Calculated properties

- Al$_{3}$As$_{2}$P (P3m1): GFN1-xTB (tight binding) single-crystal elastic constant C44 26.39 GPa
- MgN$_{2}$Sn (P3m1), with the lattice vectors of MgGeN$_{2}$: PET-MAD-S 1.6 (machine-learned potential) single-crystal elastic constant C44 35.00 GPa, ν (Hill average) 0.397, longitudinal wave speed c$_{L}$ in a polycrystal 7.270 km s⁻¹, v$_{t}$ (polycrystal) 3.009 km s⁻¹, Debye temperature from elastic wave velocities 443.3 K
- Al$_{2}$As$_{4}$InLu (P4/mmm): PET-OMAD-S (machine-learned potential) single-crystal elastic constant C44 10.99 GPa, ν (Hill average) 0.341, longitudinal wave speed c$_{L}$ in a polycrystal 4.156 km s⁻¹, v$_{t}$ (polycrystal) 2.043 km s⁻¹, Debye temperature from elastic wave velocities 249.2 K
- InLa (Pm-3m), with the lattice vectors of ThLa: r²SCAN single-crystal elastic constant C44 27.98 GPa, ν (Hill average) 0.277, longitudinal wave speed c$_{L}$ in a polycrystal 3.023 km s⁻¹, v$_{t}$ (polycrystal) 1.680 km s⁻¹, Debye temperature from elastic wave velocities 171.6 K
- Ge$_{2}$Ni$_{6}$Si (P-6): PET-OMat-S (machine-learned potential) single-crystal elastic constant C44 92.49 GPa
- TaMo2CrN4 (P-6m2): MACE-MPA-0 (machine-learned potential) single-crystal elastic constant C44 130.6 GPa, ν (Hill average) 0.313, longitudinal wave speed c$_{L}$ in a polycrystal 7.609 km s⁻¹, v$_{t}$ (polycrystal) 3.970 km s⁻¹, Debye temperature from elastic wave velocities 614.9 K
- Al$_{3}$C$_{5}$Ta$_{3}$ (P6$_{3}$/mmc): PET-MAD-S 1.6 (machine-learned potential) single-crystal elastic constant C44 175.8 GPa, ν (Hill average) 0.222, longitudinal wave speed c$_{L}$ in a polycrystal 6.534 km s⁻¹, v$_{t}$ (polycrystal) 3.907 km s⁻¹, Debye temperature from elastic wave velocities 575.9 K
- ScTaC2 (P63/mmc): PET-OMat-S (machine-learned potential) single-crystal elastic constant C44 113.1 GPa